Computed values

At the r²SCAN level, P on Ge's site next to a vacancy of Ge in α-quartz GeO2 [P3121] (remark: the host may rearrange around P_Ge–v_Ge(0); P_Ge–v_Ge can rearrange into a lower defect; v_Ge can rearrange into a lower defect) shows a binding energy (positive if they attract) (P_Ge(+1) + v_Ge(-1) → P_Ge–v_Ge(0)) of 1.96 eV.
At the r²SCAN level, CeCd (001) [P4/mmm, no. 123] (top layer Ce, then Cd) shows a work function of 3.0 eV.
According to DD-RSH-CAM, S on O's site in Sm(IO3)3 [P21/c] (site 4e at 0.36 0.66 0.05) (remark: 4f levels left out) has a transition level above valence band (+1/0) of 3.15 eV and a transition level below conduction band (+1/0) of 3.31 eV.
According to r²SCAN+rVV10 with HSE06 band edges, beryllium at the boron position (Be_{B}) in h-boron nitride (remark: further charges may be stable) has a unpaired electrons (charge 0) of 1 and a unpaired electrons (charge -1) of 0.00.
At the r²SCAN with HSE06 band edges level, lanthanum at the yttrium position (La_{Y}) in yttrium thiophosphate (YPS4) [I41/acd, no. 142] (site 8a at 0 0.25 0.38, in the growth that favours it most) shows a formation energy with Fermi level in mid gap of 0.07 eV.
At the r²SCAN with HSE06 band edges level, Si vacancy in Ag4CdSi2S7 [Cc] (site 4a at 0.14 0.19 0.72) shows a transition level above valence band (-2/-4) of 2.29 eV and a transition level below conduction band (-2/-4) of 0.09 eV.
According to r²SCAN, double perovskite Ca2InOsO6 (010) (top layer O, then O, from the bulk band edges) has an electron affinity of 4.1 eV.
According to r²SCAN, LaAg(SeO4)2 (001) [P-1, no. 2] (top layer O, then O and O, from the bulk band edges) has an electron affinity of 4.0 eV.